## Be4NiGe in #216
r2SCAN meta-GGA results
calculated band-gap energy: 0.00 eV

## HfOCl2 in #11
r2SCAN+rVV10 results
ΔE_f: -2.75 eV/atom